Calculated properties

Crystal & Space group & Theory & Remark & Energy at which direct absorption first reaches 1 per micrometre [eV] & Calculated excess of the optical onset over the energy gap [eV] & Energy at which direct absorption first reaches 10 per micrometre [eV] & Linear absorption coefficient (direct transitions, 589 nm) [per μm] & Theoretical maximum power conversion efficiency of a 0.5 μm thick solar cell from direct absorption [%] \\
\hline
FrNa$_2$NbS$_4$ & I$\bar{4}$2m, tetragonal & r2SCAN+rVV10 shifted to the HSE06 gap & - & 3.19 & 0.09 & 3.51 & 0.00 & 2.8 \\
9R perovskite BaSiO$_3$ & - & r2SCAN shifted to the HSE06 gap & - & 6.28 & 0.95 & 7.69 & 0.00 & 0.0 \\
AlSbO$_4$ & Pnc2, orthorhombic & r2SCAN shifted to the HSE06 gap & - & 4.25 & 0.28 & 5.79 & 0.00 & 0.0 \\
TlCaZrF$_7$ & Cmcm, orthorhombic & r2SCAN shifted to the HSE06 gap & - & 6.87 & 0.15 & 6.97 & 0.00 & 0.0 \\
Rb$_3$Mg$_2$MnCl$_9$ & P$\bar{3}$m1, trigonal & r2SCAN+U+rVV10 shifted to the HSE06 gap & - & 5.84 & 0.52 & 6.31 & 0.00 & 0.0 \\
AuPaCl6 & P-1 & r2SCAN+rVV10 shifted to the HSE06 gap & - & 3.24 & 0.00 & 3.52 & 0.00 & 2.5 \\
C8H24Cl2N2O & C2/c & r2SCAN+rVV10 shifted to the HSE06 gap & - & 6.99 & 0.08 & 7.40 & 0.00 & 0.0 \\
SnW$_2$O$_8$ & P2/c, monoclinic & r2SCAN shifted to the HSE06 gap & - & 4.54 & 0.25 & 5.06 & 0.00 & 0.0 \\
C$_8$H$_5$F & P2$_1$, monoclinic & r2SCAN+rVV10 shifted to the HSE06 gap & - & 4.59 & 0.07 & 4.63 & 0.00 & 0.0 \\
RbYP2O7 & P21/c & r2SCAN shifted to the HSE06 gap & - & 7.98 & 1.11 & 8.27 & 0.00 & 0.0 \\
Zn$_4$B$_2$S$_6$O$_{25}$ & P$\bar{3}$, trigonal & r2SCAN shifted to the HSE06 gap & - & 8.05 & 1.07 & 8.56 & 0.00 & 0.0 \\
TlCuInF$_6$ & Imma, orthorhombic & r2SCAN shifted to the HSE06 gap & - & 4.42 & 0.24 & 4.50 & 0.00 & 0.0 \\
olivine-type NaTmGeO$_4$ & - & r2SCAN shifted to the HSE06 gap & 4f levels left out & 5.73 & 0.18 & 6.53 & 0.00 & 0.0 \\
Tl3PbBr5 & P41 & r2SCAN shifted to the HSE06 gap with spin–orbit coupling & - & 2.99 & 0.11 & 3.28 & 0.00 & 4.8 \\
YTaO$_4$ & Cmc2$_1$, orthorhombic & r2SCAN shifted to the HSE06 gap & - & 5.43 & 0.26 & 5.84 & 0.00 & 0.0 \\
Na3TbDy2O6 & C2/m & r2SCAN shifted to the HSE06 gap & 4f levels left out & 5.82 & 0.00 & 6.24 & 0.00 & 0.0 \\